First-principles data

AlNaOS (space group #26)
functional: r2SCAN
E(VB) − E(VB−1): 0.00 eV

CaSeBr (space group #12)
functional: r²SCAN+rVV10
E(VB) − E(VB−1): 0.37 eV

Ba3CO3Cl4 (space group #62)
functional: r2SCAN
E(VB) − E(VB−1): 0.00 eV

C12H15ClN2O5 (space group #2)
functional: r²SCAN+rVV10
E(VB) − E(VB−1): 0.00 eV